We ran RPBE ΔSCF on r2SCAN+rVV10 geometries on a surface Cu atom (bonded to 9 Cu, and to Br and Ge of the adsorbate; level with the adsorbate-free surface's top heavy atom; one of 2 alike) beside reacted GeBr4 (split into Br2Ge (on Cu) and 2 × Br (on Cu)) on bare Cu(111) (coverage 1.14 per nm²) (remark: its lab check passed, but had no case like this; other products may be lower) and found that its E$_B$(Cu 2p3/2) (E$_F$ = 0, calibrated to one experimental line) is 932.82 eV and its XPS chemical shift of Cu 2p3/2 from the substrate component is 0.01 eV.